Computed values

Zn replacing In (Zn_In) in monoclinic InAu2Sb (Pm, monoclinic) (1 of 8 replaced) was studied in DFT-HSE06 (remark: doubtful: it includes the strain energy of another functional's geometry), where its substitution energy equals 0.34 eV. Mg substituting for Ca in CaScS2 (R-3m) (1 in 7) was studied in TPSS (remark: doubtful: it includes the strain energy of another functional's geometry), where its substitution energy equals 1.73 eV. Within DFT-PBEsol, Nb replacing vanadium (Nb_V) in tetragonal ZrV2B2 (I4/mmm, tetragonal) (1 of 10 replaced) is found to have a substitution energy of 0.66 eV. Within DFT-PBEsol, C replacing O (C_O) (site 3 of 8) in triclinic silicon dioxide (P1, triclinic) (1 of 32 replaced) is found to have a substitution energy of 8.23 eV.